Simulation summary

BEEF-vdW on rev-vdW-DF2 geometries gives an ordered monolayer of the phosphonic acid C12H27O3P (R-PO(OH)2 → RPO3* + H2, R = dodecyl) on clean Cu(111) (2-molecule cell, 5.21 molecules/nm²) (remark: not checked against measurements) a Φ_bare of 4.99 eV.
optB88-vdW on rev-vdW-DF2 geometries gives an ordered monolayer of the phosphonic acid C6H6F9O3P (R-PO(OH)2 → RPO3H* + ½ H2, R = 1H,1H,2H,2H-perfluorohexyl) on clean Mo(110) (1-molecule cell, 2.38 molecules/nm²) (remark: not checked against measurements; noisy by about 0.05 eV) a Φ_bare of 4.85 eV.